Simulation summary

According to PBE+D3(BJ), a sheet of BiSb3Se3Te3 in Pm (1 layer) (remark: doubtful) has an EA of 4.26 eV.